Simulation summary

Within r²SCAN, rhombohedral NaBa3NbO6 (R-3c) is found to have a crystal density of 5.68 g/cm^3, a decomposition energy ΔE_d (compound minus competing phases) of -51 meV/atom and an E_coh of 5.71 eV/atom.

Within r2SCAN+rVV10, the (013) surface of Y4O3I4 (Pmm2) (remark: may be polar) is found to have a surface energy per unit area of 0.49 J/m^2.

Within r2SCAN+D4, monoclinic As2Te3 (P21/c) is found to have an E_form of 0.02 eV/atom. Measurements on As2Te3 (C2/m) find a formation enthalpy of -9 kcal/mol (298 K).

Within an estimate of Ce³⁺'s light (r2SCAN+U ΔSCF and a learned potential's force constants, scaled to measurement), tetragonal LiBaGa2AlN4 (P42/m) is found to have an estimated Ce³⁺ 5d→4f emission energy of 2.06 eV.

A (10-10) slab of hexagonal Ba3SrGe2 (P-62m) was studied in RPBE, where its E_ad of N using RPBE equals -0.01 eV.

Within r²SCAN, AuHf4Te8 (P-3m1) is found to have a volume per atom of 29.9 Å^3/atom.

The (001) surface of Zr2SiAsS2 (P-4m2) was studied in r²SCAN, where its WF equals 4.60 eV.

tetragonal MnPd2Zn (I4/mmm) was studied in r²SCAN, where its bulk elastic modulus equals 151 GPa.

tetragonal MgS (P4mm) was studied in r²SCAN, where its G equals 48 GPa and its modulus of elasticity equals 118 GPa.

Within r²SCAN, Li3ScHfO5 (Cm) is found to have a volume per atom of 10.2 Å^3/atom.

hexagonal WRu7 (P-6m2) was studied in r²SCAN, where its G equals 199 GPa and its modulus of elasticity equals 498 GPa.

Within r²SCAN, AlTeI (Pnma) is found to have a magnetization M of 0.00 μB/atom.

Mg3GaN (Pm-3m) was studied in r2SCAN+rVV10, where its volume per atom equals 15.3 Å^3/atom.

Within r²SCAN, a (211) slab of cubic ScTiAl4 (F-43m) is found to have a surface energy per unit area of 1.52 J/m^2.

A (10-11) slab of hexagonal Zr2CdO (P63/mmc) was studied in r²SCAN, where its WF equals 3.67 eV.

The (010) surface of MnZrN2 (Pnma) was studied in r²SCAN, where its ionization potential (IP) equals 3.59 eV.